First-principles data

[GW (G₀W₀@PBE)] ordered In0.5Al0.5N (P3m1, #156): calculated smallest direct gap = 1.923 eV [expt.: In0.5Al0.5N (alloy, wurtzite, P63mc): optical gap 2.56 eV (film, sputtered on sapphire, degenerate n-type 10^20-10^21 cm-3, Burstein-Moss shifted)]